Computed values

r²SCAN+rVV10 run on Ag₃Se₄V [P-43m, #215] finished: formation energy per atom = -0.33 eV per atom